* hexagonal GdPdTl (P-62m): DFT-r2SCAN plasma frequency 3.59 eV, rms Fermi velocity 4.61 ×10⁵ m/s, resistivity times mean free path 19.3 ×10⁻¹⁶ Ω m², lowest plasma frequency 3.09 eV, highest plasma frequency 4.43 eV, resistivity times mean free path along best axis 12.6 ×10⁻¹⁶ Ω m²
* rhombohedral Mg2O6RuZn (R3): DFT-r2SCAN plasma frequency 0.76 eV, rms Fermi velocity 0.91 ×10⁵ m/s, resistivity times mean free path 82.4 ×10⁻¹⁶ Ω m², lowest plasma frequency 0.75 eV, highest plasma frequency 0.78 eV, resistivity times mean free path along best axis 80.6 ×10⁻¹⁶ Ω m²
* monoclinic Bi2CaIn4 (P21/c): r2SCAN+rVV10 plasma frequency 3.42 eV, rms Fermi velocity 6.32 ×10⁵ m/s, resistivity times mean free path 28.5 ×10⁻¹⁶ Ω m², lowest plasma frequency 2.74 eV, highest plasma frequency 4.08 eV, resistivity times mean free path along best axis 21.5 ×10⁻¹⁶ Ω m²
* cubic AuPdTi6 (Pm-3): DFT-r2SCAN plasma frequency 2.12 eV, rms Fermi velocity 1.90 ×10⁵ m/s, resistivity times mean free path 22.3 ×10⁻¹⁶ Ω m²
* orthorhombic S3TiY (Pnma): DFT-r2SCAN plasma frequency 1.04 eV, rms Fermi velocity 2.44 ×10⁵ m/s, resistivity times mean free path 114 ×10⁻¹⁶ Ω m², lowest plasma frequency 0.76 eV, highest plasma frequency 1.17 eV, resistivity times mean free path along best axis 93.0 ×10⁻¹⁶ Ω m²
* monoclinic Ga3Hf4N3Zr2 (C2/c): DFT-r2SCAN plasma frequency 3.57 eV, rms Fermi velocity 5.03 ×10⁵ m/s, resistivity times mean free path 20.6 ×10⁻¹⁶ Ω m², lowest plasma frequency 3.09 eV, highest plasma frequency 3.80 eV, resistivity times mean free path along best axis 19.2 ×10⁻¹⁶ Ω m²
* triclinic MoNb2Ta4 (P-1): DFT-r2SCAN plasma frequency 6.38 eV, rms Fermi velocity 5.02 ×10⁵ m/s, resistivity times mean free path 6.74 ×10⁻¹⁶ Ω m², lowest plasma frequency 6.10 eV, highest plasma frequency 6.59 eV, resistivity times mean free path along best axis 6.46 ×10⁻¹⁶ Ω m²
* tetragonal AgLa4 (I4/m): DFT-r2SCAN plasma frequency 2.96 eV, rms Fermi velocity 3.17 ×10⁵ m/s, resistivity times mean free path 19.4 ×10⁻¹⁶ Ω m², lowest plasma frequency 2.89 eV, highest plasma frequency 3.09 eV, resistivity times mean free path along best axis 17.2 ×10⁻¹⁶ Ω m²
* orthorhombic Ga5Ir3La2 (Ibam): DFT-r2SCAN plasma frequency 2.34 eV, rms Fermi velocity 2.88 ×10⁵ m/s, resistivity times mean free path 28.3 ×10⁻¹⁶ Ω m², lowest plasma frequency 1.93 eV, highest plasma frequency 2.66 eV, resistivity times mean free path along best axis 22.1 ×10⁻¹⁶ Ω m²
* orthorhombic Fe11LaW (Imm2): DFT-r2SCAN plasma frequency 2.25 eV, rms Fermi velocity 2.03 ×10⁵ m/s, resistivity times mean free path 22.1 ×10⁻¹⁶ Ω m², lowest plasma frequency 1.98 eV, highest plasma frequency 2.51 eV, resistivity times mean free path along best axis 18.4 ×10⁻¹⁶ Ω m²
* NdCoGe2 (Cmcm): DFT-r2SCAN plasma frequency 2.88 eV, rms Fermi velocity 3.94 ×10⁵ m/s, resistivity times mean free path 25.6 ×10⁻¹⁶ Ω m², lowest plasma frequency 1.99 eV, highest plasma frequency 3.62 eV, resistivity times mean free path along best axis 17.7 ×10⁻¹⁶ Ω m²
* hexagonal CaCo6P4 (P-6m2): DFT-r2SCAN plasma frequency 1.55 eV, rms Fermi velocity 1.70 ×10⁵ m/s, resistivity times mean free path 39.0 ×10⁻¹⁶ Ω m², lowest plasma frequency 1.04 eV, highest plasma frequency 2.24 eV, resistivity times mean free path along best axis 19.9 ×10⁻¹⁶ Ω m²
* tetragonal Ga12Nd2Ni (P4/nbm): DFT-r2SCAN plasma frequency 3.90 eV, rms Fermi velocity 6.76 ×10⁵ m/s, resistivity times mean free path 26.1 ×10⁻¹⁶ Ω m², lowest plasma frequency 2.45 eV, highest plasma frequency 4.45 eV, resistivity times mean free path along best axis 20.9 ×10⁻¹⁶ Ω m²
* Ta2RuRh (C2/m): DFT-r2SCAN plasma frequency 3.76 eV, rms Fermi velocity 3.97 ×10⁵ m/s, resistivity times mean free path 15.1 ×10⁻¹⁶ Ω m², lowest plasma frequency 2.73 eV, highest plasma frequency 4.56 eV, resistivity times mean free path along best axis 11.0 ×10⁻¹⁶ Ω m²
* Cu3As (Pm-3m): DFT-r2SCAN plasma frequency 7.54 eV, rms Fermi velocity 10.0 ×10⁵ m/s, resistivity times mean free path 8.86 ×10⁻¹⁶ Ω m²
* orthorhombic RhS3Y4 (Cmmm): DFT-r2SCAN plasma frequency 2.93 eV, rms Fermi velocity 3.43 ×10⁵ m/s, resistivity times mean free path 21.3 ×10⁻¹⁶ Ω m², lowest plasma frequency 2.50 eV, highest plasma frequency 3.23 eV, resistivity times mean free path along best axis 18.0 ×10⁻¹⁶ Ω m²
* orthorhombic Ga5Mg6Sn (Cmmm): DFT-r2SCAN plasma frequency 8.99 eV, rms Fermi velocity 13.1 ×10⁵ m/s, resistivity times mean free path 8.42 ×10⁻¹⁶ Ω m², lowest plasma frequency 8.52 eV, highest plasma frequency 9.28 eV, resistivity times mean free path along best axis 8.11 ×10⁻¹⁶ Ω m²
* monoclinic Ba5P (C2/m): DFT-r2SCAN plasma frequency 1.46 eV, rms Fermi velocity 2.49 ×10⁵ m/s, resistivity times mean free path 62.2 ×10⁻¹⁶ Ω m², lowest plasma frequency 1.00 eV, highest plasma frequency 1.86 eV, resistivity times mean free path along best axis 39.2 ×10⁻¹⁶ Ω m²
* Ti3Rh2 (P4/mmm): DFT-r2SCAN plasma frequency 4.07 eV, rms Fermi velocity 3.23 ×10⁵ m/s, resistivity times mean free path 10.0 ×10⁻¹⁶ Ω m², lowest plasma frequency 2.41 eV, highest plasma frequency 4.69 eV, resistivity times mean free path along best axis 7.72 ×10⁻¹⁶ Ω m²
* monoclinic Au11CuLa (C2/m): DFT-r2SCAN plasma frequency 4.51 eV, rms Fermi velocity 7.20 ×10⁵ m/s, resistivity times mean free path 18.4 ×10⁻¹⁶ Ω m², lowest plasma frequency 3.84 eV, highest plasma frequency 5.03 eV, resistivity times mean free path along best axis 15.6 ×10⁻¹⁶ Ω m²
* rhombohedral BaPt2Zn (R-3m): DFT-r2SCAN plasma frequency 5.21 eV, rms Fermi velocity 7.04 ×10⁵ m/s, resistivity times mean free path 13.9 ×10⁻¹⁶ Ω m², lowest plasma frequency 2.51 eV, highest plasma frequency 6.13 eV, resistivity times mean free path along best axis 10.4 ×10⁻¹⁶ Ω m²
* orthorhombic CoPt2Rh (Cmmm): DFT-r2SCAN plasma frequency 6.91 eV, rms Fermi velocity 5.28 ×10⁵ m/s, resistivity times mean free path 5.94 ×10⁻¹⁶ Ω m², lowest plasma frequency 6.40 eV, highest plasma frequency 7.50 eV, resistivity times mean free path along best axis 5.17 ×10⁻¹⁶ Ω m²
* orthorhombic FeRu5V6 (Immm): DFT-r2SCAN plasma frequency 4.22 eV, rms Fermi velocity 3.04 ×10⁵ m/s, resistivity times mean free path 9.25 ×10⁻¹⁶ Ω m², lowest plasma frequency 3.85 eV, highest plasma frequency 4.43 eV, resistivity times mean free path along best axis 8.01 ×10⁻¹⁶ Ω m²
* CaCu4Al6 (P-6m2): DFT-r2SCAN plasma frequency 4.72 eV, rms Fermi velocity 7.07 ×10⁵ m/s, resistivity times mean free path 18.3 ×10⁻¹⁶ Ω m², lowest plasma frequency 4.06 eV, highest plasma frequency 5.81 eV, resistivity times mean free path along best axis 12.4 ×10⁻¹⁶ Ω m²
* tetragonal Ca2Ga3Pt4Sn (P-4m2): DFT-r2SCAN plasma frequency 3.91 eV, rms Fermi velocity 5.06 ×10⁵ m/s, resistivity times mean free path 17.2 ×10⁻¹⁶ Ω m², lowest plasma frequency 2.81 eV, highest plasma frequency 4.35 eV, resistivity times mean free path along best axis 13.6 ×10⁻¹⁶ Ω m²
* Fe4CoPd15 (P4/mmm): DFT-r2SCAN plasma frequency 5.34 eV, rms Fermi velocity 5.37 ×10⁵ m/s, resistivity times mean free path 12.5 ×10⁻¹⁶ Ω m², lowest plasma frequency 5.29 eV, highest plasma frequency 5.37 eV, resistivity times mean free path along best axis 11.8 ×10⁻¹⁶ Ω m²
* cubic AuCr4Se8 (F-43m): DFT-r2SCAN plasma frequency 2.23 eV, rms Fermi velocity 2.91 ×10⁵ m/s, resistivity times mean free path 35.7 ×10⁻¹⁶ Ω m², spin polarisation of current -40 %
* monoclinic Cu2Rh4Sr3 (C2/m): DFT-r2SCAN plasma frequency 2.46 eV, rms Fermi velocity 3.08 ×10⁵ m/s, resistivity times mean free path 28.5 ×10⁻¹⁶ Ω m², lowest plasma frequency 1.03 eV, highest plasma frequency 3.54 eV, resistivity times mean free path along best axis 14.6 ×10⁻¹⁶ Ω m²
* monoclinic Ga2InMg8 (C2/m): DFT-r2SCAN plasma frequency 5.47 eV, rms Fermi velocity 8.40 ×10⁵ m/s, resistivity times mean free path 14.6 ×10⁻¹⁶ Ω m², lowest plasma frequency 5.27 eV, highest plasma frequency 5.59 eV, resistivity times mean free path along best axis 13.9 ×10⁻¹⁶ Ω m²
* tetragonal ordered Nb2Ga0.5Al0.5 (P4/mcc): DFT-r2SCAN plasma frequency 3.66 eV, rms Fermi velocity 3.89 ×10⁵ m/s, resistivity times mean free path 14.8 ×10⁻¹⁶ Ω m², lowest plasma frequency 3.39 eV, highest plasma frequency 4.15 eV, resistivity times mean free path along best axis 11.0 ×10⁻¹⁶ Ω m²
* orthorhombic BiGa2In4 (Cmmm): DFT-r2SCAN plasma frequency 7.07 eV, rms Fermi velocity 10.8 ×10⁵ m/s, resistivity times mean free path 11.2 ×10⁻¹⁶ Ω m², lowest plasma frequency 6.31 eV, highest plasma frequency 7.52 eV, resistivity times mean free path along best axis 10.1 ×10⁻¹⁶ Ω m²
* orthorhombic LaMg5Pt2 (Immm): DFT-r2SCAN plasma frequency 4.78 eV, rms Fermi velocity 6.28 ×10⁵ m/s, resistivity times mean free path 14.5 ×10⁻¹⁶ Ω m², lowest plasma frequency 4.28 eV, highest plasma frequency 5.21 eV, resistivity times mean free path along best axis 11.8 ×10⁻¹⁶ Ω m²